Simulation summary

Sr2MgO2Br2 (#139)
functional: r2SCAN+rVV10
formation energy: -2.77 eV per atom

Ni3Se2 (Ia-3d)
functional: r2SCAN
formation energy: -0.09 eV per atom
lab value: Ni3Se2 (R32): formation enthalpy -0.3721 eV/atom (298.15 K, direct reaction calorimetry)